Calculated properties

According to PBEsol on HSE06 geometries, a Ca_Al center in wurtzite aluminum nitride (charge 0, spin 1/2, about Cs symmetry, nucleus: Al with 4 N at 1.88 to 1.90 Å, 3.28 Å from the atom with the most spin, mean of 2 alike) (remark: the isotropic part lacks core polarization) has an isotropic ²⁷Al HFCC of -0.34 MHz and a ²⁷Al anisotropic hyperfine constant b (A∥ = a + 2b) of 0.38 MHz.